[HSE06 on r2SCAN geometries] amorphous InGaZnO_x (In/Ga/Zn molar ratio 1/4/1), O atom (bonded to 1 In and 2 Ga; to 1 In and 3 Ga without the defect; 2.10 Å from the defect) at an O vacancy holding two H (charge 0; as two H on metals; the missing O was bonded to 1 In, 1 Ga and 2 Zn; nearest metals Zn at 1.9 Å, Zn at 2.0 Å, In at 2.2 Å, Ga at 2.3 Å and Ga at 3.6 Å) (remark: such values missed their lab check; a learned potential made the glass; includes a lasting rearrangement of the glass): quadrupole coupling C_Q of ¹⁷O = 5.83 MHz
[DFT (PBEsol)] interstitial O at the Σ5 (310)[001] symmetric tilt grain boundary in fcc Cu, one O atom per 0.20 nm² of boundary, pulled along its normal at 0 K with the lateral lattice held, 40-site bicrystal 3.6 Å across at its narrowest with boundaries 12 Å apart (remark: not checked against measurements; usually a few % past an instability): ideal tensile strength (the highest normal stress) = 13.3 GPa
[r2SCAN+rVV10] amorphous SiO₂ surface carrying 4.1 × 10¹⁴ OH/cm², band of the antisymmetric C-H stretch of CH2 bonded to C and Si (mixed with the C-H stretch of CH2 bonded to two C; one mode per cell) at the reacting site before the step O-H* + O-Si(nPr)Cl2* → (O)2Si(nPr)Cl* + HCl (earlier: Si(nPr)Cl3 binds at O-H and loses Cl as HCl), cell area 1.5 nm² (remark: one small patch, and a learned potential made the glass): mean length of the stretching bonds = 1.098 Å, Cartesian force constant between the bond's two atoms (along the bond) = 29.1 eV/Å², share of the named motion in the band = 65 %
[binary-encounter-Bethe (BEB) theory on G0W0 levels//ωB97X-D3(BJ)] gaseous MoI3, name: molybdenum triiodide (remark: not checked against measurements): total electron-impact ionization cross section at 10 eV = 0.371 Å², total electron-impact ionization cross section at 12 eV = 2.65 Å², total electron-impact ionization cross section at 15 eV = 7.20 Å², total electron-impact ionization cross section at 20 eV = 12.7 Å², total electron-impact ionization cross section at 30 eV = 18.9 Å², total electron-impact ionization cross section at 50 eV = 22.0 Å²
[r2SCAN+rVV10] Si₂₇C₁₈O₄₅H₅₄ model of porous organosilicate glass (SiCOH) with two methyls for every three silicon atoms, reaction Si-O + CH3OH → Si-OCH3 + H-O of one molecule with one Si-O bond, cleavage of one 1.63 Å bond chosen for a low-lying product, between an attacked Si bonded to 3 O and 1 C and a leaving O bridging 2 Si at an angle of 138° (remark: not checked against measurements; the glass is a bond-switching model): energy of the molecule beside the bond before it reacts (relative to the free gas and the empty glass) = -0.39 eV
[a mean-field microkinetic model on optB88-vdW//rev-vdW-DF2 (worse than guessing on published processes)] thermal ALD of MoSi2 on Si-terminated hexagonal MoSi2(10-11) from MoO2Cl2, then SiH3CH3, doses: 10 Pa for 2 s then 100 Pa for 10 s, with 5 s purges (remark: this model missed its lab check; some by-products' volatility is assumed; saturation is unsure, as dense layers rebuild the surface; no growth of MoSi2, with solid SiO2 favoured; that may be false, as this functional puts deposition too far uphill): net Mo growth per cycle (100 °C) = 0.00 atoms/nm², net Si growth per cycle (100 °C) = 0.00 atoms/nm², net Mo growth per cycle (400 °C) = 0.00 atoms/nm², net Si growth per cycle (400 °C) = 0.00 atoms/nm²
[r2SCAN+rVV10] clean AlN(0001)-2×2 with Al adatoms, reaction NH2N(CH3)2(g) → NH2* + N(CH3)2* (dissociative adsorption; NH2 goes to the Al rest atom and N(CH3)2 to the Al adatom) at an adatom and the nearest rest atom (bare Al and bare Al), 1.00 nm² cell (remark: not checked against measurements): adsorption energy before reaction (negative if bound) = -1.82 eV, reaction energy (from the separated reactants to the product) = -4.69 eV
[LAK on r2SCAN geometries] non-crystalline In-Ga oxide of metal composition In:Ga = 1:2, O atom (bonded to 1 In and 2 Ga; 3.61 Å from the defect) (the higher in coupling of 2 such) at an O vacancy with one H 2.7 Å away (charge -1; as H on metal; the missing O was bonded to 1 In and 2 Ga; the metals nearest to the vacant site are Ga at 0.8 Å, In at 2.3 Å, Ga at 2.8 Å, Ga at 3.2 Å and Ga at 3.5 Å) (remark: such values missed their lab check; a learned potential made the glass; metals trap two of the electrons, and in HSE06 such forms are almost never as stable as charge +1): quadrupole coupling C_Q of ¹⁷O = 5.65 MHz
[PBEsol + Landauer transport] S on the Al site at the Σ3 (112)[1-10] symmetric tilt GB in L1_2 Al₃Sc, segregant areal density 1.22 nm^-2 (remark: the same calculation in r2SCAN missed its lab check on pure metals' clean boundaries; may not be converged): specific resistance added to the clean boundary's = 0.010 fΩ m², specific resistance = 1.75 fΩ m², mean electron reflection probability = 49.7 %, Landauer conductance per area = 0.2840 ×10¹⁵ S/m²
[r2SCAN with semicore states] amorphous InGaZnO_x (In/Ga/Zn molar ratio 2/1/3), O atom (bonded to 2 In and 2 Zn at 1.88 to 2.22 Å), pristine structure from quench run 3 (remark: such values missed their lab check; a learned potential made the glass): quadrupole coupling C_Q of ¹⁷O = 3.26 MHz
[r2SCAN+rVV10] β-phase Si₃N₄ (0001) surface functionalized with fluorine at 6.0 atoms/nm² and NH at 6.0 groups/nm², etch step (*N)SiF3 + HF(g) + H2O(g) → *NH + H2O(g) + SiF4(g) (HF breaking the last Si-N back bond, with H2O as the proton's relay; once the site has reacted with 2 HF), 1.50 nm² surface cell (remark: one edge is a state of the slab's back): highest occupied level of the slab (before the step, relative to vacuum) = -6.38 eV, lowest unoccupied level of the slab (before the step, relative to vacuum) = -1.76 eV, highest occupied level of the slab (after the step, with any gaseous product gone, relative to vacuum) = -6.07 eV, lowest unoccupied level of the slab (after the step, with any gaseous product gone, relative to vacuum) = -1.47 eV
[r2SCAN+rVV10] lone Bi adatom on otherwise adsorbate-free α-Al₂O₃(0001): distance to the nearest O atom (at the easiest hop's saddle) = 2.60 Å, height above the clean surface's outermost atom (at the easiest hop's saddle) = 2.15 Å, Bader charge (at the easiest hop's saddle) = 0.03 e, magnitude of its Hirshfeld spin moment (at the easiest hop's saddle) = 0.84 μB
[DD-r2SCAN] m-HfO₂, H interstitial next to a Hf vacancy, net magnetization 0 μB (q = +1), 1 μB (q = 0), metastable geometry for q = +1 (remark: may be a broken-symmetry spin state; such values missed their lab check): effective phonon energy (charge +1, along the +1/0 configuration coordinate) = 25 meV, relaxation energy (charge 0, from the geometry of charge +1) = 1.25 eV, Huang Rhys factor (charge 0, from the geometry of charge +1) = 39, effective phonon energy (charge 0, along the +1/0 configuration coordinate) = 27 meV, emission width at 0 K (electron capture at charge +1) = 0.51 eV
[r2SCAN with half a core hole] non-crystalline Ga-Zn oxide of metal composition Ga:Zn = 5:1, O atom (neighbours Ga at 1.88 Å (which has 4 O), Ga at 1.88 Å (5 O), Ga at 2.05 Å (6 O)), no defects, quench no. 2, restructured to lower energy, spectral broadening 1 eV, energy calibration based on the experimental peak position of ZnO (remark: such values missed their lab check; a learned potential made the glass): onset of the O K-edge absorption (where the cross-section reaches 0.25 Mb) = 532.79 eV, centroid of the O K-edge absorption (over 528 to 548 eV) = 539.11 eV, peak energy of the O K-edge absorption (1st of 2 peaks) = 536.8 eV, peak energy of the O K-edge absorption (2nd of 2 peaks) = 544.8 eV
[RPBE//rev-vdW-DF2] Si₂H₆* → 2 SiH₃* on Cl-precovered Ru(0001) (5.9 Cl/nm²), surface cell area 1.02 nm² (remark: the barrier may be too low, as DFT didn't follow the whole path): reverse activation barrier from the separately adsorbed products = 1.43 eV, energy of the transition state relative to the gas-phase reactant = -0.73 eV
[LAK on r2SCAN geometries] amorphous InGaZnO_x (In/Ga/Zn molar ratio 4/1/1), Ga atom (bonded to 5 O; 2.38 Å from the defect) at an O vacancy holding two H (charge +2; as one H on metal and a hydroxyl; the missing O was bonded to 3 In; nearest metals In at 2.1 Å, In at 2.1 Å, In at 2.2 Å, In at 3.0 Å and In at 3.5 Å) (remark: such values missed their lab check; a learned potential made the glass; the structure isn't a minimum in HSE06): quadrupole coupling C_Q of ⁷¹Ga = 12.6 MHz
[DFT (r2SCAN)] 4H-SiC, Hg substitutional on Si, 4H structure, charge state -2, at the silicon site coordinated by 4 carbon atoms at 1.89 to 1.90 Å (remark: such values missed their lab check): initial-state C 1s binding-energy shift from the perfect crystal (mean over 3 atoms 2.2 Å from the defect's centre, the lower in value of 2 sorts there) = -1.57 eV, initial-state C 1s binding-energy shift from the perfect crystal (one atom 2.2 Å from the defect's centre, the higher in value of 2 sorts there) = -1.49 eV
[ωB97M-V/SMD//B3LYP-D4] the aqueous cleavage of the Si-O bond of Si(CH3)F2-OSiH3 (a cluster model of a low-k organosilicate) by F⁻, 3 further explicit waters, etchant at 1 mol/L, associative path (remark: this method missed its lab check; rough, as its top isn't a saddle): gas-phase electronic part of the Gibbs energy barrier at 25 °C = -43.5 kJ/mol, continuum solvation part of the Gibbs energy barrier at 25 °C = 55.6 kJ/mol, zero-point part of the Gibbs energy barrier at 25 °C = 5.9 kJ/mol, thermal enthalpy part of the Gibbs energy barrier at 25 °C = -2.5 kJ/mol, entropic (-TΔS) part of the Gibbs energy barrier at 25 °C = 60.3 kJ/mol
[hybrid DFT (HSE06)] N on Si's site near the interface of SiO2 on Si(001) (model 3), in the amorphous SiO₂, 0.8 Å away from interface 1 (remark: one site in one model; includes a wider rearrangement of the stack; its rebonding leaves an atom further out short of a bond; this method missed its lab check): transition level above valence band of Si (+1/0) = 0.39 eV, transition level above valence band of Si (0/-1) = 0.90 eV
[DFT (r2SCAN)] zircon-type HfSiO₄, Si-on-Hf antisite defect next to a P substitutional on Si, ground-state configuration in each charge state (remark: not checked against measurements): relaxation volume (charge 0) = -1.4 Å³
[DFT (r2SCAN)] amorphous InGaZnO_x (In/Ga/Zn molar ratio 3/1/2), O atom (bonded to 2 In, 1 Ga and 1 Zn; 3.82 Å from the defect) at interstitial H (charge -1; as a hydroxyl; nearest metals Zn at 2.6 Å, In at 2.8 Å, Ga at 2.8 Å, In at 2.8 Å and Zn at 2.9 Å) (remark: not checked against measurements; a learned potential made the glass; it may ionize in a larger cell; metals trap two of the electrons, and in HSE06 such forms are almost never as stable as charge +1; without the cell's charged background, about 0.2 eV higher per unit of positive charge; with the core hole its sign may differ): initial-state O 1s binding-energy shift (relative to its element's mean in the defect-free film) = 0.10 eV, initial-state O 1s binding-energy shift (relative to the same atom without the defect) = -0.09 eV
[RPBE] Sn_4/(2×1)-O/Mo(110) (θ_O = 0.5 ML, O at 3-fold hollow sites), not reacted with the substrate (remark: the same calculation in r2SCAN+rVV10 missed its lab check; a larger cell may hold a lower, longer shape): energy of the heaped or upright form less the flat-lying form = 0.36 eV
[PBEsol on HSE06 geometries] wurtzite GaN (space group P63mc), F on N's site next to Fe on Ga's site, charge +1, spin 2, about Cs symmetry, nucleus: Ga with 4 N at 1.91 to 1.96 Å, 3.22 Å from the atom with the most spin, mean of 2 alike: quadrupole coupling eQVzz/h of ⁶⁹Ga = 6.95 MHz, net spin on the atom (in its Voronoi cell) = 0.014 electrons
[hybrid DFT (HSE06)] beta-Ga₂O₃, Ga vacancy next to a Ti substitutional on Ga, charge +1, spin 1/2, on the Ga site with 4 O at a mean 1.84 Å and the Ga site with 4 O at a mean 1.84 Å, about C2 symmetry, nucleus: Ga with 6 O at 1.91 to 2.09 Å, 4.48 Å from the atom with the most spin, mean of 2 alike (remark: the ground state is unsure; may be spin-contaminated; the isotropic part lacks core polarization): principal ⁶⁹Ga hyperfine value (smallest in size) = 32.7 MHz, principal ⁶⁹Ga hyperfine value (middle in size) = 33.2 MHz, principal ⁶⁹Ga hyperfine value (largest in size) = 33.3 MHz